hydroxylated α-cristobalite SiO$_2$(101) (single silanols, 4.9 OH/nm²), band of the Sn-O stretch of OH bonded to Hf and Sn (one mode per cell) at the reacting site after the step Sn-O-H* + HfCl4 → Sn-O-HfCl3* + HCl (earlier: SnCl4 binds at O-H and loses Cl as HCl, then H2O replaces the grafted group's Cl with OH, releasing HCl (three times)), 1.6 nm² cell
functional: PBEsol
remark: not checked against measurements; the product may have lower forms; less sure, as it couples to atoms that were held
IR intensity per cell with the field normal to the surface: 0.0 km/mol